First-principles data

ZrGaAlGe (No. 119) by DFT-r2SCAN → shear modulus 72 GPa, elastic modulus (E) 176 GPa
Ni8Cu3In4Sn4 (No. 38) by DFT-r2SCAN → E_f -0.11 eV per atom
RuOsSi2 (No. 4) by DFT-r2SCAN → shear modulus 104 GPa, elastic modulus (E) 270 GPa
InSbSe3 (No. 62) by r2SCAN+rVV10 → magnetic moment per atom 0.00 μB/atom
SrLaScGeO6 (No. 146) by DFT-HSE06 → calculated minimum direct band gap 6.31 eV
Sr2Ca7N6 (No. 8), ion: Ca, by: vacancy, directions: 1 by r2SCAN (on a learned potential's structures, which DFT didn't relax again where its forces were small, with any size correction from that potential's own relaxations) (remark: here with no correction for the supercell's size) → Ca vacancy migration barrier along the lowest-energy path 0.59 eV
AgHgZnGaSe4 (No. 82), (001) surface plane by r2SCAN+rVV10 → surface energy per unit area 0.59 J/m²
Li2Ni3Al2 (No. 139), (001) surface plane, spin polarization neglected by DFT-r2SCAN → surface energy per unit area 0.34 J/m²
monoclinic Na3ScF6 by r2SCAN+rVV10 → magnetic moment per atom 0.00 μB/atom
Ca2Ni9B (No. 191) by DFT-r2SCAN → shear modulus 70 GPa, elastic modulus (E) 181 GPa
Zr6AuBi2 (No. 189) by r2SCAN+rVV10 → E_f -0.48 eV per atom
PmCdF5 (No. 2) by r2SCAN+rVV10 → volume per atom 12.6 Å³/atom